Calculated properties

Compound, Symmetry, System, Theory, Remark, Result
Zr3MnIn6, Pm, -, r2SCAN, -, ρ 7.815 g/cm3; mean nearest-neighbor separation 2.979 angstrom; cell length a 6.905 angstrom; b-axis length 4.428 angstrom; lattice constant c 7.073 angstrom; lattice angle β of the conventional cell 91.33 degrees
Sc2C, P-3m1, "Ag substituting for Sc, 1 in 18", TM, -, DOS near EF (about ±0.4 eV) 0.705 states/eV per atom
YbHg, Pm-3m, "neutral native Hg interstitial (Hg_i), Yb-rich limit, 32-atom supercell", PET-OMat-S (machine-learned potential), -, E_form 3.53 eV
full-Heusler TiNi2Sn, -, "(110) slab, 6.4 Å thin film", HSE12s+SOC, doubtful: it includes the strain energy of another functional's geometry, surface formation energy 1.84 J/m2
Co2Ni3Al2, C2/m, "(100) slab, 11.2 Å thin film", HSE06, doubtful, WF 4.06 eV
Mn4Pt2CuAg, C222, -, r²SCAN+rVV10, not the ground state, DOS near EF (about ±0.4 eV) 0.414 states/eV per atom; spin polarization P close to the Fermi level -32.68 %; highest spin moment of any atom 4.136 μ_B
HfSSe, C2/m, "nanosheet, 2-layer stack", HISS, -, computed minimum vertical band gap 1.887 eV; reciprocal of the direction-averaged inverse hole effective mass 0.220 m0
MgWRh2, P4/mmm, "(110) slab, 10.1 Å thin film", PET-OMat-S (machine-learned potential), -, surface formation energy 2.04 J/m2
In8P7Sb, R3m, "neutral In vacancy (site 1 of 8), 48-atom cell", HSE06, -, computed occupied-unoccupied gap 0.000 eV; highest spin moment of any atom 0.505 μ_B
LaBiO3, R-3, -, PBEsol, -, formation energy per atom -2.38 eV/atom
Pd2AuZn3, P4/mmm, "Ag replacing Pd (Ag_Pd), x_Ag = 12.5%", OFR2, -, DOS near EF (about ±0.4 eV) 0.318 states/eV per atom
TaRu3, P63/mmc, "(0001) surface, 4.3 Å film", PBEsol+DMFT, -, largest long-lived d-shell local moment in the paramagnetic state 0.154 μ_B; maximum equal-time d-shell moment 1.574 μ_B; quasiparticle mass enhancement 1.156